compound, functional, result
O2 on Pt(111) at zero precoverage, PET-MAD (a learned potential), activation barrier for dissociation of O2 0.00 eV; reaction energy for dissociative O2 adsorption -4.14 eV
silicon contacted by amorphous Zr0.50Si0.50 (sample 1) with Ga in place of Si at site 3 of plane 2 (4 neighboring Si atoms), HSE06+SOC, segregation energy relative to the bulk -0.683 eV; electron Schottky barrier shift Δφ_Bn 0.319 eV
"As migration along the Si⁰–Si³⁺–O path at the Si(001)/SiO2 interface (model A, entry 5, Si–Si = 2.33 Å, Si–O–Si = 131°)", "r2SCAN (VASP, on a learned potential's structure)", energy difference for the hop (final minus initial) 2.96 eV; energy barrier for the hop 3.07 eV
boron moving along the Si(I)–O–Si(II) linkage with a bond angle of 146° at a rough interface between (001) silicon and SiO2 (across 19), PET-MAD (a learned potential), energy difference for the hop (final minus initial) 0.112 eV; energy barrier for the hop 0.747 eV
silicon contacted by amorphous Co0.50Si0.50 (sample 1) with P in place of Si at site 1 of plane 5 (4 neighboring Si atoms), DFT-r2SCAN, volume expansion caused by the dopant -1.66 Å³; residual energy after dopant removal 0.00066 eV; unsigned residual change in volume following dopant removal 0.12 Å³
Σ27(115) grain boundary in Cu with a vacancy at the tight site in a 3-fold supercell, DFT-r2SCAN, ΔE_seg per defect -0.415 eV; interfacial energy of the grain boundary 1.05 J m-2; GB excess volume 0.281 Å; GB resistance-area product (RA) 0.1155 fΩ m²
"a-Ti0.62(Si,Ge)0.38/Si0.5Ge0.5 contact sample 3 with S incorporated on Ge site 3 (layer 3, neighbouring atoms: 1 Ti, 1 Ge, 2 Si)", "a tunnelling model on r2SCAN (VASP, relaxed)", log₁₀(ρ_c in Ω·cm²) -9.35
W Σ7(123) GB with O and F interstitials at sites 1 and 3 respectively (2× supercell), PET-MAD (a learned potential), ΔE_seg per defect -3.72 eV; GB excess volume 0.646 Å
O/Mo(110) (30 L O2 at 450 K), the mean of r2SCAN and BEEF-vdW, "differential E_ads(O) at final coverage -3.62 eV; E_ads,avg(O) -3.93 eV"
Σ17(530) GB in Cu with S occupying interstitial position 1, PET-MAD (a learned potential), ΔE_seg per defect -0.739 eV; interfacial energy of the grain boundary 0.589 J m-2; GB excess volume 0.627 Å
"Si0.5Ge0.5 contacted by amorphous Ti0.50(Si,Ge)0.50 (sample 4) with Se in place of Ge at site 3 of plane 5 (neighboring atoms: 1 Ge, 3 Si)", DFT-r2SCAN, volume expansion caused by the dopant 11.5 Å³; residual energy after dopant removal -0.00053 eV; unsigned residual change in volume following dopant removal 0.99 Å³
"Si migration along O-Si⁴⁺-O at the Si(001)/SiO2 interface under +0.7% strain (model A, around site 8, Si-O-Si angles 134° and 125°)", "r2SCAN (VASP, on a learned potential's structure)", E_f (relative to the atom in c-Si) 4.28 eV; energy difference for the hop (final minus initial) -0.834 eV
oxygen on a monolayer of Ni on Cu(111), PET-MAD (a learned potential), O adsorption energy at 1/4 ML coverage -3.90 eV; differential O adsorption energy from 1/4 to 1/2 ML -2.92 eV; differential adsorption energy of oxygen on going from 1/2 to 1 monolayer -1.24 eV; ν_⊥(O) at 1/4 ML 513 cm⁻¹
"a-Ti0.50Si0.50/Si (wide contact sample 1, dopant: B_Si, plane 3, site 1, NN: 4 Si)", "a tunnelling model on r2SCAN (VASP, relaxed)", log₁₀(ρ_c in Ω·cm²) -8.78
O on the Pt(111)-supported Ru monolayer with an interlayer of Ag (slab strained by +5%), PET-MAD (a learned potential), O adsorption energy at 1/4 ML coverage -5.08 eV; differential O adsorption energy from 1/4 to 1/2 ML -4.03 eV; differential adsorption energy of oxygen on going from 1/2 to 1 monolayer -3.35 eV; ν_⊥(O) at 1/4 ML 334 cm⁻¹
O/Pt(1 ML)/Ir(111) (1000 L O2 dosed at 400 K), kinetic Monte Carlo on PET-MAD (a learned potential), O_ads coverage 0.47 ML
single lead atom migrating along the O–Si⁴⁺–O linkage around site 35 (Si–O–Si angles 150° and 153°) at the model A Si(110)–SiO2 interface subjected to -0.1% strain, PET-MAD (a learned potential), E_f (relative to the atom in c-Si) 1.97 eV; energy difference for the hop (final minus initial) 0.541 eV
"Ga for Si in plane 1 (site 3, with 2 Ti and 4 Si as neighbours) at a contact of amorphous Ti0.33Si0.67 on Si, sample 2", DFT-r2SCAN, volume expansion caused by the dopant -2.62 Å³; residual energy after dopant removal 0.0012 eV; unsigned residual change in volume following dopant removal 0.52 Å³
"O hopping along Si²⁺-O-Si⁴⁺ at a Si(001)/SiO2 interface, model A (across 29: Si-O-Si 171°) at +7.5% strain", PET-MAD (a learned potential), energy difference for the hop (final minus initial) -0.000122 eV; energy barrier for the hop 0.491 eV
silicon contacted by amorphous Ti0.50Si0.50 (sample 8) with In in place of Si at site 1 of plane 1 (4 neighboring Si atoms), "a tunnelling model on r2SCAN (VASP, relaxed, spin orbit: False)", log₁₀(ρ_c in Ω·cm²) -8.96
"B for Si in plane 3 (site 3, with 4 Si as neighbours) at a contact of amorphous Ti0.50(Si,Ge)0.50 on Si0.5Ge0.5, wide sample 6", HSE06+SOC, segregation energy relative to the bulk -0.294 eV; electron Schottky barrier shift Δφ_Bn 0.281 eV
O/Ir(111) system at an applied strain of +5%, "HSE06 (VASP, free layers: 2, layers: 4)", O adsorption energy at 1/4 ML coverage -2.28 eV; work function change at 1/4 ML 0.25 eV
P(OH) insertion into H3Si-SiH3, "OrbMol (a learned potential, on PBE0 structures)", E(TS) − E(separated reactants) for insertion 37.00 kJ mol⁻¹; reaction energy ΔE -242.68 kJ mol⁻¹; singlet-triplet energy difference of the attacking reactant -30.67 kJ mol⁻¹
"Ru (10-13) GB with V_Ru (tight site, 2× cell)", PET-MAD (a learned potential), ΔE_seg per defect -0.114 eV; interfacial energy of the grain boundary 1.39 J m-2; GB excess volume 0.335 Å